ZnCsAs (C2/m, No. 12) / DFT-PBEsol (remark: doubtful) / hole mass (harmonic mean over directions) 0.285 m_e
AuSr2N (R-3m, No. 166) / DFT-PBEsol (remark: doubtful) / hole mass (harmonic mean over directions) 2.045 m_e
SnS2 (R-3m, No. 166), two-dimensional crystal, 3L / TASK / hole mass (harmonic mean over directions) 0.604 m_e
SnZrSe4 (P2_1/m, No. 11), two-dimensional crystal, 1-layer / r2SCAN+D3(BJ) / hole mass (harmonic mean over directions) 0.290 m_e